According to r²SCAN, NaBiS2 (sodium bismuth sulfide) (I41/amd, tetragonal) (biaxial ε∥ = +3%, (001) plane) has a mean electron effective mass of 0.17 m_e.
At the mBJ level, BaHf3O9Sr2 (P-3m1, trigonal) shows a mean electron effective mass of 0.56 m_e.
According to GGA-PBE, Li3PS4 (lithium thiophosphate) (I-42m, tetragonal) has a mean electron effective mass of 1.15 m_e.
According to GGA-PBE, Sc2InAlN4 (C2/m) (remark: doubtful) has a mean electron effective mass of 0.64 m_e.